DFT results

compound	symmetry	theory	Rh-site bond length averaged over the 12 nearest neighbours [Å]
Fe7Ni3Rh4	#6	DFT-PBEsol	2.574